Calculated properties

monoclinic Sr2ZrTiO6 (space group C2/m, No. 12) was studied in HSE06+BSE, where its binding energy of the lowest direct exciton equals 0.654 eV and its refractive index at 589 nm with excitons equals 2.289. Within HSE06+BSE, cubic K2YO6I (space group Fm-3m, No. 225) (+3% biaxial strain in (001), no Poisson relaxation) is found to have a binding energy of the lowest direct exciton of 1.302 eV and a refractive index at 589 nm with excitons of 1.944. Within HSE06+BSE, HgB2C8N8 (space group P-3m1) is found to have a binding energy of the lowest direct exciton of 2.043 eV and a refractive index at 589 nm with excitons of 1.638. Within HSE06+BSE, palmierite-type Ba3Nb2O8 (space group R-3m) is found to have a binding energy of the lowest direct exciton of 1.218 eV, an energy of the lowest bright exciton of 5.102 eV and a refractive index at 589 nm with excitons of 1.992. Within HSE06+BSE, rhombohedral AcScF6 (space group R-3m, No. 166) (P = 8 GPa) is found to have a binding energy of the lowest direct exciton of 2.119 eV, an energy of the lowest bright exciton of 7.240 eV and a refractive index at 589 nm with excitons of 1.675. Within HSE06+BSE, rhombohedral KBrF6 (potassium hexafluorobromate(V)) (space group R-3m, No. 166) is found to have a binding energy of the lowest direct exciton of 2.789 eV and an energy of the lowest bright exciton of 2.491 eV. Within HSE06+BSE, low cristobalite (silicon dioxide) (+2% biaxial strain in (100), no Poisson relaxation) is found to have a binding energy of the lowest direct exciton of 1.365 eV and a refractive index at 589 nm with excitons of 1.529. As measured, unstrained SiO2 (cristobalite, P41212) has a refractive index of 1.49 (at 589 nm, average index). As measured, unstrained SiO2 (α-quartz, P3121) has an exciton binding energy of 0.6 eV (single crystal, approximate, absorption edge minus first exciton peak). Within HSE06+BSE, rhombohedral CaZrO3 (calcium zirconium oxide) (space group R3c, No. 161) is found to have a binding energy of the lowest direct exciton of 0.758 eV, an energy of the lowest bright exciton of 5.489 eV and a refractive index at 589 nm with excitons of 2.142. Experimentally, CaZrO3 (orthorhombic perovskite, Pnma) has a refractive index of 2.05 (at 589 nm, least principal value). Within G0W0+BSE, orthorhombic Cs2Li2HfSe4 (space group C222, No. 21) is found to have a binding energy of the lowest direct exciton of 0.963 eV, an energy of the lowest bright exciton of 3.725 eV and a refractive index at 589 nm with excitons of 2.116. Within HSE06+BSE, cubic Na2ZrBr6 (space group Fm-3m, No. 225) is found to have a binding energy of the lowest direct exciton of 1.341 eV and an energy of the lowest bright exciton of 2.698 eV. orthorhombic YSF (yttrium sulfide fluoride) (space group Pnma, No. 62) (under biaxial strain of -1% in the (001) plane) was studied in HSE06+BSE, where its binding energy of the lowest direct exciton equals 0.702 eV, its energy of the lowest bright exciton equals 3.752 eV and its refractive index at 589 nm with excitons equals 2.338. orthorhombic Cs2H2FCl3 (space group Fmm2, No. 42) (-1.2% strain applied along the [100] axis) was studied in HSE06+BSE, where its binding energy of the lowest direct exciton equals 1.014 eV, its energy of the lowest bright exciton equals 5.173 eV and its refractive index at 589 nm with excitons equals 1.688. hexagonal La2O3 (space group P-3m1) (+1.2% shear strain between [0001] and [11-20]) was studied in G0W0+BSE (remark: doubtful), where its binding energy of the lowest direct exciton equals 0.531 eV and its refractive index at 589 nm with excitons equals 2.174. In experiments on unstrained La2O3 (P-3m1), the refractive index is 2.03 (at 589 nm). Within HSE06+BSE, monoclinic SrAl2O4 (strontium monoaluminate) (space group P21/m, No. 11) is found to have a binding energy of the lowest direct exciton of 0.948 eV, an energy of the lowest bright exciton of 5.691 eV and a refractive index at 589 nm with excitons of 1.817. When SrAl2O4 (P21) is measured, the refractive index is 1.663 (at 589 nm, greatest principal value). Within HSE06+BSE, trigonal TiW2O8 (space group P-3m1, No. 164) is found to have a binding energy of the lowest direct exciton of 0.877 eV, an energy of the lowest bright exciton of 3.420 eV and a refractive index at 589 nm with excitons of 2.236. cubic MgO2 (magnesium dioxide) (space group Pa-3, No. 205) was studied in HSE06+BSE, where its binding energy of the lowest direct exciton equals 3.962 eV and its energy of the lowest bright exciton equals 5.338 eV. Within HSE06+BSE, ferroelectric LN (space group R3c, No. 161) (+2% biaxial strain in (0001), no Poisson relaxation) is found to have a binding energy of the lowest direct exciton of 0.727 eV, an energy of the lowest bright exciton of 4.473 eV and a refractive index at 589 nm with excitons of 2.349. As measured, unstrained LiNbO3 (R3c) has a refractive index of 2.29 (single crystal, at 633 nm, listed as n0). Within HSE06+BSE, tetragonal Rb2PbF2Cl2 (space group I4/mmm, No. 139) is found to have a binding energy of the lowest direct exciton of 0.760 eV, an energy of the lowest bright exciton of 3.740 eV and a refractive index at 589 nm with excitons of 1.890. monoclinic BaCdB2O5 (space group C2, No. 5) (lattice parameters set to BaMgB2O5 values) was studied in HSE06+BSE, where its binding energy of the lowest direct exciton equals 0.766 eV, its energy of the lowest bright exciton equals 4.247 eV and its refractive index at 589 nm with excitons equals 1.871. Within G0W0+BSE, hexagonal Ca4N2ClI (space group P-6m2, No. 187) (under uniaxial strain of -3% in the [11-20] direction, other dimensions fixed) is found to have a binding energy of the lowest direct exciton of 0.628 eV, an energy of the lowest bright exciton of 3.399 eV and a refractive index at 589 nm with excitons of 2.283. rhombohedral Rb3WO3F3 (space group R3, No. 146) was studied in HSE06+BSE, where its binding energy of the lowest direct exciton equals 3.589 eV, its energy of the lowest bright exciton equals 4.243 eV and its refractive index at 589 nm with excitons equals 1.622. tetragonal Ba2CdWO6 (space group I4/m, No. 87) was studied in HSE06+BSE, where its binding energy of the lowest direct exciton equals 1.012 eV, its energy of the lowest bright exciton equals 4.216 eV and its refractive index at 589 nm with excitons equals 2.261. Within HSE06+BSE, ZnO2 (space group Pa-3) is found to have a binding energy of the lowest direct exciton of 1.113 eV, an energy of the lowest bright exciton of 3.531 eV and a refractive index at 589 nm with excitons of 1.918. trigonal La2H2ClI3 (space group P3m1, No. 156) was studied in HSE06+BSE (remark: doubtful), where its binding energy of the lowest direct exciton equals 0.519 eV and its refractive index at 589 nm with excitons equals 2.354. Within HSE06+BSE, tetragonal PbCl4 (plumbic chloride) (space group I-42m, No. 121) is found to have a binding energy of the lowest direct exciton of 2.078 eV and an energy of the lowest bright exciton of 1.709 eV. Within HSE06+BSE, rock-salt strontia (space group Fm-3m, No. 225) (+0.75% strain applied along the [001] axis) is found to have a binding energy of the lowest direct exciton of 0.433 eV, an energy of the lowest bright exciton of 4.413 eV and a refractive index at 589 nm with excitons of 2.071. Experiment gives unstrained SrO (Fm-3m) a refractive index of 1.87 (average index). triclinic CsRbHOCl (space group P1, No. 1) was studied in G0W0+BSE, where its binding energy of the lowest direct exciton equals 1.075 eV, its energy of the lowest bright exciton equals 5.016 eV and its refractive index at 589 nm with excitons equals 1.623. Within HSE06+BSE, Mg2TiO4 (space group C2/m) (on the lattice of Mg2HfO4) is found to have a binding energy of the lowest direct exciton of 1.221 eV, an energy of the lowest bright exciton of 3.204 eV and a refractive index at 589 nm with excitons of 2.174. As measured, unstrained Mg2TiO4 (cubic, Fd-3m) has a refractive index of 1.959 (at 589 nm). monoclinic C2Cl4S2 (space group P21/c, No. 14) (P = 6 GPa) was studied in G0W0+BSE, where its binding energy of the lowest direct exciton equals 1.067 eV and its refractive index at 589 nm with excitons equals 2.159. Within HSE06+BSE, orthorhombic AgBF4 (silver fluoroborate) (space group Cmcm, No. 63) (lattice parameters set to NaBF4 values) is found to have a binding energy of the lowest direct exciton of 2.403 eV and a refractive index at 589 nm with excitons of 1.534. Within HSE06+BSE, HfZrN2O (space group I4mm) (at 9 GPa) is found to have a binding energy of the lowest direct exciton of 0.336 eV, an energy of the lowest bright exciton of 2.940 eV and a refractive index at 589 nm with excitons of 2.490. tetragonal La3YO4F4 (space group I4mm, No. 107) was studied in HSE06+BSE (remark: doubtful), where its binding energy of the lowest direct exciton equals 1.131 eV, its energy of the lowest bright exciton equals 5.180 eV and its refractive index at 589 nm with excitons equals 1.908.